Calculated properties

When MgZr3N (C2/m) is calculated with r2SCAN meta-GGA, the absolute value of the nuclear quadrupole coupling constant of nitrogen is 0.784 MHz and the highest nuclear quadrupole resonance frequency of nitrogen is 0.775 MHz.
We ran r2SCAN meta-GGA on the Ti-Nb-Ir compound Ti4NbIr (C2/m) (remark: metallic, and in good metals electrons carry most of the heat) and found that its Pugh ratio (K/G) is 2.55, its longitudinal sound velocity vL is 5.41 km/s, its S-wave velocity VS is 2.75 km/s, its mean sound speed is 3.08 km/s, its θ_Debye is 361 K and its glass limit of κ_lat is 0.94 W/(m·K).
We ran r2SCAN meta-GGA on the Zn-Ga-Al compound Zn4Ga2Al (R-3m) and found that its interband ε2 at 0.5 eV is 84, its interband ε2 at 0.75 eV is 129, its interband ε2 at 1 eV is 102, its interband ε2 at 1.25 eV is 67, its interband ε2 at 1.5 eV is 46 and its interband ε2 at 2 eV is 25.
When TiTa3S6 (titanium tantalum sulfide) (P6_322) is calculated with r2SCAN meta-GGA, the DOS at the Fermi level is 0.079 per eV per atom.
We ran r2SCAN meta-GGA on the Ti-Rh-In compound Ti2RhIn (P4/mmm) and found that its shear modulus of elasticity is 70.0 GPa, its tensile modulus is 178 GPa, its lateral contraction ratio ν is 0.27, its mass density is 7.64 g/cm3, its B is 131 GPa and its universal anisotropy index A^U is 0.29.
We ran r2SCAN meta-GGA on Ba2Nb2O7 (barium niobium oxide) (C2/m) and found that its mean Bader atomic volume of barium is 26.7 Å3, its mean Bader atomic volume of niobium is 12.1 Å3 and its mean Bader atomic volume of oxygen is 20.6 Å3.
When LiMnO4·3H2O (P6_3mc) is calculated with r2SCAN+rVV10, the density-of-states mass of conduction electrons is 25 m_0, the conduction-band effective DOS at 300 K is 3.2e+21 per cm³, the energy difference between the first and second conduction bands is 0.00 eV, the effective mass (holes) is 14 m_0, the valence band DOS mass is 19 m_0 and the valence band effective density of states Nv at 300 K is 2.1e+21 per cm³.
When SnTeO4 (Pnc2) is calculated with r2SCAN meta-GGA, the enthalpy of formation is -1.35 eV/atom.